First-principles data

Pd2GeSi (space group Pmn21), (100) surface, 3.4 Å film by GGA-PBEsol -> surface energy γ 1.32 J/m^2